First-principles data

monoclinic InGaZnO<sub>4</sub> (space group P2/m), hydrogen–vacancy defect pair (H<sub>i</sub>–V<sub>In</sub>), with an ordered cation distribution, In sublattice site surrounded by 6 O at 2.19 Å on average, net spin moment 1 μB when the charge is +1 and 0 μB when it is 0 | DD-r2SCAN (remark: one charge is never the lowest (negative U); such values missed their lab check) | vertical emission energy for radiative electron capture at charge state +1 0.43 eV | vertical defect-to-conduction-band transition energy, initial charge 0 3.57 eV | vertical emission energy for radiative hole capture at charge state 0 0.51 eV | optical ionization energy (vertical) for hole detrapping from charge +1 3.65 eV
2H-MoS<sub>2</sub> (space group P6<sub>3</sub>/mmc), rhenium substituting for molybdenum, M<sub>tot</sub> = 0 μ_B at q = +1, M<sub>tot</sub> = 1 μ_B at q = 0 | HISS (remark: such values missed their lab check) | vertical emission energy for radiative electron capture at charge state +1 0.23 eV | vertical defect-to-conduction-band transition energy, initial charge 0 0.69 eV | vertical emission energy for radiative hole capture at charge state 0 0.63 eV | optical ionization energy (vertical) for hole detrapping from charge +1 1.09 eV
monoclinic HfO<sub>2</sub>, vacancy–lutetium defect pair (V<sub>O</sub>–Lu<sub>Hf</sub>), O sublattice position coordinated by 3 Hf atoms, mean separation 2.08 Å, total spin magnetization 0 μB (charge state +1), 1 μB (charge state 0), metastable state of the 0 defect | hybrid DFT (HSE06) (remark: the host also self-traps holes; such energies were too low in their lab check) | vertical emission energy for radiative hole capture at charge state 0 2.66 eV | optical ionization energy (vertical) for hole detrapping from charge +1 5.28 eV
m-ZrO<sub>2</sub>, copper substituting for zirconium, M<sub>tot</sub> = 1 μ_B at q = 0, M<sub>tot</sub> = 0 μ_B at q = -1 | DFT (r2SCAN) (remark: the spin is unsure; such energies were too low in their lab check) | vertical emission energy for radiative electron capture at charge state 0 2.49 eV
4H-SiC, vacancy–nitrogen defect pair (V<sub>C</sub>–N<sub>C</sub>), one C(h) and one C(k) site, total magnetic moment 0 μB in charge state +3 and 1 μB in charge state +2, metastable configuration for charge +2 | DD-r2SCAN (remark: the pair isn't bound at some charges; such values missed their lab check) | vertical emission energy for radiative electron capture at charge state +3 1.69 eV | vertical defect-to-conduction-band transition energy, initial charge +2 2.88 eV | vertical emission energy for radiative hole capture at charge state +2 0.63 eV | optical ionization energy (vertical) for hole detrapping from charge +3 1.82 eV
rutile TiO<sub>2</sub>, ruthenium substituting for titanium, M<sub>tot</sub> = 1 μ_B at q = -1, M<sub>tot</sub> = 0 μ_B at q = -2 | DFT (r2SCAN) (remark: depends on the cell's size; the host also self-traps holes; such energies were too low in their lab check) | vertical emission energy for radiative hole capture at charge state -2 1.46 eV
bixbyite In2O3 (space group Ia-3), Zn on In's site next to interstitial H, on the In site with 6 O neighbours at a mean 2.19 Å, net spin 1 μB at charge +1 and 0 μB at charge 0, in a metastable form at charge +1 | DD-r2SCAN (remark: such values missed their lab check) | vertical emission energy for radiative electron capture at charge state +1 1.29 eV | vertical defect-to-conduction-band transition energy, initial charge 0 3.41 eV
C-type Y<sub>2</sub>O<sub>3</sub>, copper substituting for yttrium, Y sublattice position coordinated by 6 O atoms, mean separation 2.28 Å, total spin magnetization 1 μB (charge state +1), 2 μB (charge state 0), metastable state of the +1 defect | HISS (remark: may be a broken-symmetry spin state; such values missed their lab check) | vertical emission energy for radiative electron capture at charge state +1 4.04 eV